Simulation summary

We ran DFT (PBEsol) on Co at the Pt position in Ga₄Pt₂Ca₃ in No. 12 (1 in 6) and found that its energy of substitution is 2.01 eV. We ran HSE06 hybrid DFT on Cl at the C position (next to 3 Mo and 3 Zr) in Mo₂Zr₂C₃ in No. 2 (1 in 15) and found that its near-Fermi-level density of states (DOS, window half-width ≈ 0.4 eV) is 0.334 states/eV per atom. We ran HSE06 hybrid DFT on Ru at the Ti position in NiAs-type TiS (1 in 18) and found that its near-Fermi-level density of states (DOS, window half-width ≈ 0.4 eV) is 0.483 states/eV per atom. When the (100) surface plane of CoIr₂ in No. 12 (4.7 Å film) is calculated with DFT (PBEsol), the surface energy is 3.30 J/m2. We ran PET-OMat-S (machine-learned potential) on the (11-20) surface of SrCaNi3 in P3m1 (6.0 Å film) and found that its surface energy is 0.86 J/m2. We ran r2SCAN meta-GGA on Heusler SnPd₂Tm and found that its magnetic moment per atom is 0.42 Bohr magnetons per atom. When a sheet of CdI2-type SiS2 in P-3m1 (3 layers) is calculated with rMS-RPBEl, the hole conductivity effective mass (directional harmonic mean) is 0.343 mₑ. We ran r²SCAN+SOC on a neutral In monovacancy (8-fold site) in In₃Zn₈Ca₃ in No. 12 (28-atom cell) and found that its near-Fermi-level density of states (DOS, window half-width ≈ 0.4 eV) is 0.418 states/eV per atom. When a two-dimensional crystal of Sn₃Nb₂S₁₀ in No. 12 (2 layers) is calculated with HISS, the ionization energy is 6.13 eV. We ran AM05 on a neutral native Mg interstitial in Cd₂Mg₂S₃Se in No. 8 (32-atom cell, from the pure elements) (remark: doubtful: it includes the strain energy of another functional's geometry) and found that its formation energy E_f is 1.26 eV. We ran SevenNet-0 (machine-learned potential) on Pb at the Si position (site 3 of 4) in SnSi₇Ge₈ in No. 115 (1 in 14) and found that its energy of substitution is 1.10 eV. We ran r²SCAN+SOC on Hf at the Sc position in AlGaSc in No. 187 (1 in 12) (remark: doubtful) and found that its energy of substitution is 0.54 eV. We ran SOGGA11 on Ge at the Al position (site 2 of 2) in Al₂GaIn₃As₆ in No. 6 (1 in 4) (remark: doubtful: it includes the strain energy of another functional's geometry) and found that its energy of substitution is 1.94 eV. We ran HSE06 hybrid DFT on KLiTe in P4/nmm and found that its me* is 0.25 mₑ. When the (100) surface plane of Ni₅Pd₇ in No. 12 (10.9 Å film) is calculated with r2SCAN meta-GGA, the near-Fermi-level density of states (DOS, window half-width ≈ 0.2 eV) is 0.807 states/eV per atom, the spin polarisation in the vicinity of the Fermi level is -55.63 % and the largest local spin magnetic moment μ_spin is 1.131 μ_B. We ran r2SCAN meta-GGA on Ge at the As position (site 2 of 2) in a sheet of As₂O₃ (1 in 8) and found that its energy of substitution is 0.51 eV.